According to binary-encounter-Bethe (BEB) theory on G0W0 levels//ωB97X-D3(BJ), gaseous NiCp2 (name: bis(cyclopentadienyl)nickel) (remark: not checked against measurements) has a total electron-impact ionization cross section at 8 eV of 0.177 Å², a total electron-impact ionization cross section at 10 eV of 1.03 Å², a total electron-impact ionization cross section at 12 eV of 2.44 Å², a total electron-impact ionization cross section at 15 eV of 5.41 Å², a total electron-impact ionization cross section at 20 eV of 11.0 Å² and a total electron-impact ionization cross section at 30 eV of 19.4 Å².
At the harmonic transition-state theory on optB88-vdW//rev-vdW-DF2 level, the surface reaction SiH2Cl2* → SiHCl2* + H* over IrSi(011), Si-terminated, axes b < a < c, with a preadsorbed Ir density of 19.1 per nm² (slab cell with a surface area of 1.57 nm²) (remark: the same calculation in rev-vdW-DF2 missed its lab check on clean surfaces' barriers; the saddle is mainly another motion than the bond's breaking) shows a base-10 logarithm of the reactive sticking coefficient at 300 °C of 0.0.
At the r2SCAN on r2SCAN+rVV10 geometries level, the reaction Al-O + H2 → Al-H + H-O of one molecule with one Al-O bond in amorphous LaAlO3 (at the bond with the lowest transition state found) (remark: barely checked against measurements; a learned potential made the glass; probably about 0.2 eV too low, to judge by coupled cluster on molecules; the search is unsure in glasses with a metal; the molecule may have easier ways to react; the attacked bond doesn't fully break) shows a barrier to reaction from the molecule's energetically most favourable state beside the bond of 0.90 eV.
At the DFT (r2SCAN) level, Ni3Si (Pm-3m, no. 221) (L1_2 phase, under uniaxial tensile stress along [100]) (remark: run without spin, though a magnetic state lies lower at the highest stress; past the first instability in r2SCAN) shows a lateral strain in the [010] direction at 20% elongation of -4.0 %, a lateral strain in the [010] direction at 22.5% elongation of -4.3 %, a lateral strain in the [010] direction at 25% elongation of -4.6 %, a lateral strain in the [010] direction at 27.5% elongation of -4.9 %, a lateral strain in the [010] direction at 30% elongation of -5.1 % and a lateral strain in the [010] direction at 32.5% elongation of -5.4 %.
According to r2SCAN+rVV10, single Zr atom on unsupported 1H-phase MoSe2 monolayer with a pore left by removing one Mo and its full shell of six Se (at the site with the largest binding energy) has a distance from the sheet's mid-plane of 0.00 Å, a Bader charge of Zr of 1.66 e, a Hirshfeld atomic spin moment, Zr of 0.00 μ_B, a net spin moment of 0.0 μ_B, a shortest Zr-Se distance of 2.64 Å and a shortest Zr-Mo distance of 2.87 Å.
According to hybrid DFT (HSE06), La on Al's site next to interstitial Cu in alpha-Al2O3 (R-3c) (charge 0, spin 1/2, about C1 symmetry, nucleus: Al with 5 O at 1.81 to 1.99 Å and 1 Cu at 2.17 Å, 2.17 Å from the atom with the most spin) (remark: this charge is never the stable one; the isotropic part lacks core polarization) has an isotropic hyperfine parameter a for ²⁷Al of 549 MHz and a ²⁷Al anisotropic hyperfine constant b (A∥ = a + 2b) of 25.8 MHz.
According to DFT (r2SCAN), Se_As at the Ga core of the 30° Shockley partial dislocation in GaAs (F-43m, no. 216) (Burgers vector 1/6⟨112⟩, line along ⟨110⟩, glide plane (111), core structure: glide set, with its core atoms paired along the line, one defect per 16.0 Å of line) (remark: this method missed its lab check in Si; includes the potential of a charged line, which depends on the cell) has a defect–dislocation interaction energy, attraction counted as positive, Fermi energy 0.18 eV above the valence band edge of 0.35 eV and a defect–dislocation interaction energy, attraction counted as positive, Fermi energy 0.88 eV above the valence band edge of 0.35 eV.
According to r2SCAN+rVV10, initially clean Au(111) after adsorption of 20.6 F atoms per nm² (0.87 nm² slab cell) (remark: a rebuilt layer, which a real surface needn't reach; from a provisional projection) has an average ICOHP of the intact Au–Au back bonds before surface modification, for a lifted surface Au that binds 4 added F of -0.74 eV and an average ICOHP of the intact back bonds to Au after modification, for a lifted surface Au atom bonded to 4 added F of -0.07 eV.
According to HISS, Cu substituting for La in hexagonal La2O3 (spin-polarized, total moment 1 μB at charge state -1 and 0 μB at charge state -2) (remark: it has rearranged away from the named sites; one vibration describes it poorly; the host also self-traps holes; such barriers missed their lab check, and real ones can be far lower) has a height of the crossing point above the initial-state minimum in the configuration coordinate diagram, hole capture at q = -2 of 0.72 eV and an E_b (Marcus), hole capture, q = -2 of 0.12 eV.
According to DFT (r2SCAN), an O atom (bonded to 2 In and 2 Zn at 1.96 to 2.47 Å) in indium zinc oxide (amorphous, 1 In per 3 Zn) (undefected host, quenched structure no. 7) (remark: such values missed their lab check; a learned potential made the glass; the sign means little, as η is near 1) has a C_Q(¹⁷O) of 1.65 MHz and a quadrupolar asymmetry of 0.94.
At the LAK on r2SCAN geometries level, an O atom (bonded to 1 In, 1 Ga and 2 Zn; 3.12 Å from the defect) at interstitial H (charge +1; as a hydroxyl; nearest metals Zn at 2.4 Å, Ga at 2.4 Å, In at 2.4 Å, In at 2.5 Å and Zn at 2.6 Å) in In-Ga-Zn oxide (amorphous, 5:1:3 metal atomic ratio) (remark: such values missed their lab check; a learned potential made the glass) shows a C_Q(¹⁷O) of 2.16 MHz.
At the transition-state theory with Eckart tunneling on r2SCAN-D4//ωB97X-D3(BJ) level, gas-phase protolytic ligand exchange between VCl4 and (CH3)3CNH2 forming V((CH3)3CNH)Cl3 and HCl (remark: the same calculation in ωB97M-V missed its lab check on rates) shows a log₁₀ of the rate coefficient in cm³ molecule⁻¹ s⁻¹ at 100 °C in the high-pressure limit of -18.3, a log₁₀ of the rate coefficient in cm³ molecule⁻¹ s⁻¹ at 200 °C in the high-pressure limit of -17.6, a log₁₀ of the rate coefficient in cm³ molecule⁻¹ s⁻¹ at 300 °C in the high-pressure limit of -17.1 and a log₁₀ of the rate coefficient in cm³ molecule⁻¹ s⁻¹ at 400 °C in the high-pressure limit of -16.7.
According to HISS, C on Si's site near the interface of nitrided SiO2 on the polar faces of 4H-SiC (0.7 Å into 4H-SiC from interface 1, Si face (0001) of 4H-SiC against nitrided SiO2) (remark: one site in one model; a metastable level in HSE06; the same calculation in HSE06 missed its lab check) has a (0/-1) charge transition level above the VBM of 4H-SiC of 3.52 eV and a (-1/-2) charge transition level above the VBM of 4H-SiC of 3.63 eV.
According to rev-vdW-DF2//r2SCAN+rVV10, the ligand transfer F* + TiCl4 → Cl* + TiFCl3, which hands Cl to a top Sc atom (originally bonded to 5 F) on 5-fold site on the ScF3(100) surface (1.62 nm² slab cell) (remark: r2SCAN+rVV10 missed its lab check on barriers; a higher saddle may lie on the way; a lower path may exist; a more strongly bound state lies off this path) has a highest overall barrier between any state and a later state, with the desorption step counted of 1.16 eV.
According to hybrid DFT (HSE06), Ba/Ta co-substituted Pca2₁ HfO2 (Ba on 6.25% of cation sites, Ta on 12.5% of cation sites) (0 GPa, Hf26Ta4Ba2O64 quasirandom supercell, single configuration, single domain, 1-axis on the long axis, 3-axis on the polarization vector as defined from cubic fluorite) (remark: not checked against measurements) has a piezoelectric stress coefficient e33 of -1.86 C/m2, a piezoelectric stress coefficient e31 of -3.21 C/m2, a piezoelectric stress coefficient e32 of -2.24 C/m2, a piezoelectric stress coefficient e15 of -0.54 C/m2 and a piezoelectric stress coefficient e24 of 0.30 C/m2.
According to r2SCAN-D4//ωB97X-D3(BJ), the homogeneous gas reaction in which HfF4 and SiH2I2 swap ligands to yield HfF3I and SiH2FI (remark: not checked against measurements) has a ΔH‡(298 K) relative to separated reactants on the singlet surface of 31.3 kJ mol⁻¹.
According to RPBE//rev-vdW-DF2, the reaction Mo(CH2CHCH2)Cp(CO)2* → Mo(cyclo[CCHCHCHCH])(CH2CHCH2)(CO)2* + H* on Mo(321) precovered with 10.8 H per nm² (slab cell with a surface area of 1.67 nm²) (remark: the barrier may be too high, as the path starts above the reactants' lowest state; the barrier may be too low, as DFT didn't follow the whole path; the clean surface was searched harder than the layer) has a difference in gas-referenced transition-state energy between the covered and clean surfaces (covered − clean) of 2.44 eV.
At the harmonic transition-state theory on rev-vdW-DF2 level, the formation of surface-bound Al(Me-amd) and CH3CH(CH2)CH3 species from adsorbed Al(CH3CH(CH2)CH3)(Me-amd) on the Al/Ru-terminated RuAl(110) facet (Me-amd: N,N'-dimethylacetamidinate) (remark: this method missed its lab check on barriers) shows a log10(k_1/s⁻¹), forward step, T = 200 °C of 9.4, a log10(k_1/s⁻¹), forward step, T = 300 °C of 10.1, a log10(k_1/s⁻¹), forward step, T = 400 °C of 10.7 and a log10 of the reverse rate constant in s⁻¹ at 300 °C, per site at unit coverages of 8.5.
According to PBEsol on r2SCAN geometries, one impact of a neutral 50 eV Ar atom on AlN(0001) terminated by NH2 on 75 % and NH3 on 25 % of the top-layer Al atoms (incident along the normal, on a line that passes 0.88 Å from H 0.5 Å above the top and 0.77 Å from H 0.3 Å above the top, slab at 0 K, at the moment of the greatest force on the projectile) (remark: not checked against measurements; one trajectory, not a mean) has a potential energy with respect to the substrate at rest and the projectile at infinite separation of 12.82 eV.
At the DFT (r2SCAN) level, O-deficient site (V_O) with 2 H added, close to the a-ZrO2/a-SiO2 interface (within non-crystalline ZrO2, 0.3 Å from interface no. 1) (remark: one site in one model; a lower structure may be missing; not checked against measurements) shows a passivation reaction energy referenced to H2 molecules, with the Fermi level at mid-gap of amorphous ZrO2 (negative = exothermic) of -0.32 eV.
At the DFT (r2SCAN) level, Si2N2O (Cmc2_1, no. 36) (sinoite-type, axes ordered c < b < a, [100] uniaxial tension, transverse and shear stresses relaxed) shows an interatomic distance of the most elongated Si-O neighbor pair at 12.5% strain in tension of 1.707 Å, an interatomic distance of the most elongated Si-O neighbor pair at 15% strain in tension of 1.729 Å, an interatomic distance of the most elongated Si-O neighbor pair at 17.5% strain in tension of 1.753 Å, an interatomic distance of the most elongated Si-O neighbor pair at 20% strain in tension of 1.776 Å, an interatomic distance of the most elongated Si-O neighbor pair at 22.5% strain in tension of 1.802 Å and an interatomic distance of the most elongated Si-O neighbor pair at 25% strain in tension of 1.826 Å.
At the ωB97M-V/SMD//B3LYP-D4 level, the third transition state in the aqueous cleavage of the Si-O bond of Si(CF3)(OH)2-OSiH3 (a cluster model of a low-k film or a silane's monolayer) by water (3 further explicit waters, in pure water, associative path; at this point: H transfer) shows a Wiberg bond index of the Si–O bond to the leaving group of 0.43, an IAO atomic charge at the Si centre of 1.74 e and an IAO charge q(O) of the leaving atom of -0.91 e.
According to DFT (r2SCAN), an H atom (of a hydroxyl; nearest O at 0.996 and 1.73 Å; its O has Ga at 1.84 Å (which has 4 O), Ga at 1.88 Å (4 O)) at interstitial H (charge -1; as a hydroxyl; nearest metals Ga at 2.4 Å, Ga at 2.5 Å, Zn at 2.8 Å, Ga at 2.8 Å and Zn at 3.3 Å) in amorphous Ga-Zn oxide (Ga:Zn = 1:2) (remark: such values missed their lab check, which had only other elements; a learned potential made the glass; it may ionize in a larger cell; metals trap two of the electrons, and in HSE06 such forms are almost never as stable as charge +1; includes a lasting rearrangement of the glass) has a ²H QCC (C_Q) of 0.205 MHz and a quadrupolar asymmetry of 0.10.
At the r2SCAN on HSE06 geometries level, the complex formed by Ta substituting for Hf and an O vacancy defect in ZrHfO4 (Pc, no. 7) (polar orthorhombic phase, Hf and Zr in alternate (001) planes, charge -2, spin 1/2, on the O site with 1 Hf and 2 Zr at a mean 2.11 Å, about C1 symmetry, nucleus: O with 2 Zr at 2.03 to 2.16 Å and 1 Hf at 2.09 Å, 3.61 Å from the atom with the most spin) (remark: the sign means little, as η is near 1) shows an e²qQ/h for ¹⁷O of 1.05 MHz.
According to HSE06 ΔSCF on r2SCAN geometries, an O atom (neighbours Ga at 1.83 Å (which has 5 O), Ga at 1.90 Å (4 O), Zn at 1.99 Å (4 O); 1.79 Å from the defect) at an O vacancy with one H 3.9 Å away (charge -1; as H on metal; the missing O was bonded to 2 Ga and 2 Zn; the metals nearest to the vacant site are Ga at 1.4 Å, Ga at 1.7 Å, Ga at 2.1 Å, Ga at 3.0 Å and Ga at 3.6 Å) in gallium zinc oxide (amorphous, 5 Ga per 1 Zn) (remark: not checked against measurements; a learned potential made the glass; metals trap two of the electrons; without the cell's charged background, about 0.2 eV higher per unit of positive charge) has an O 1s BE shift vs. mean O BE of the defect-free film of -1.18 eV.
According to DD-r2SCAN, the complex formed by F substituting for C and Sc substituting for Si in 4H-SiC (global-minimum configuration found for each charge state) (remark: not checked against measurements) has a relaxation volume ΔV_rel of the 0 charge state of 12.6 Å3, a formation energy sensitivity to equibiaxial tensile strain in the (001) plane for the defect with charge 0, ∂E_form/∂ε of -110 meV/%, a strain derivative of the defect formation energy for uniaxial stress along [100] (tensile strain positive), charge state 0, minimum over defect orientations of -79 meV/% and a strain sensitivity of the defect formation energy under [100] uniaxial tensile stress, signed maximum over orientations (q = 0) of 27 meV/%.
According to PBEsol ΔSCF on r2SCAN geometries, the complex formed by a substitutional Bi impurity and a substitutional In impurity in Si-I (charge 0, atom: Bi with 3 Si at 2.60 Å and 1 In at 2.79 Å, part of the defect) (remark: such values missed their lab check, which had only other elements; one k-point can split like atoms by about 0.3 eV; the frozen core may make Bi's shifts too large) has a Bi 4f XPS chemical shift vs. Bi on the Si site (q = +1) of -0.62 eV.
According to r2SCAN+rVV10, PH3 adsorbed on α-quartz SiO2(10-10) with 7.6 vicinal silanols per nm² (coverage 0.76 × 10¹⁴ cm⁻², molecular state) has a shortest nonbonded P···H distance between adsorbate P and surface H of 2.27 Å and a largest change in P-H bond length on adsorption of -0.007 Å.
At the DFT (r2SCAN) level, the complex formed by Ba substituting for Hf and S substituting for O in monoclinic HfO2 (P2_1/c, no. 14) (charge -2, on the O site with 3 Hf at 2.04 to 2.14 Å, atom: Hf with 6 O at 2.02 to 2.25 Å and 1 S at 2.44 Å, 2.4 Å from the defect) shows a ground-state Bader charge of Hf of 2.52 e and a defect-induced change in the Bader charge on hafnium of -0.13 e.
According to DFT (PBEsol), antipolar orthorhombic (Pbca) Hf0.5Zr0.5O2 with Ba on 3.12% of the cation sites and compensating vacancies on 1.56% of the O sites (clamped to the polar phase's (111) plane at +2% biaxial strain, in its own lowest orientation, one quasi-random Zr16Hf15BaO63 cell) (remark: not checked against measurements) has a pseudocubic lattice parameter, shortest axis of 5.074 Å, a middle pseudocubic lattice parameter of 5.128 Å and a longest pseudocubic lattice parameter of 5.301 Å.
At the LAK on r2SCAN geometries level, an O atom (bonded to 1 In and 2 Ga; 3.34 Å from the defect) at interstitial H (charge +1; as a hydroxyl; nearest metals Ga at 2.3 Å, In at 2.6 Å, Ga at 2.7 Å, In at 2.9 Å and In at 2.9 Å) in indium gallium oxide (amorphous, 1 In per 5 Ga) (remark: such values missed their lab check; a learned potential made the glass) shows a C_Q(¹⁷O) of 5.58 MHz.
At the DFT (r2SCAN) level, 4H-SiC (P63mc) with Bi on 0.781% of the C sites (3.8×10²⁰ cm⁻³) (periodic array of neutral dopants, site beside 4 Si (hexagonal), at the undoped r2SCAN lattice, site symmetry 3m, no spin-orbit coupling) (remark: not checked against measurements; another form is close in energy, and other methods may prefer it; its carriers are neither clearly free nor bound) shows a doping-induced valence-band-edge shift ΔE_v for the lowest split component (majority spin) of -0.057 eV, a spectral weight of the lowest majority-spin VBM-derived level of 76 %, a dopant-induced shift ΔE of the second-lowest sublevel of the majority-spin valence-band edge of 0.502 eV and a majority-spin spectral weight of the second-lowest level of the split valence band edge of 16 %.